DFT results

- CH3Cl (space group Cmc2_1), P = 1.5 GPa: HSE06+D3 longest distance from Cl to its first shell of neighbours 1.770 Å, change in volume -12.43 %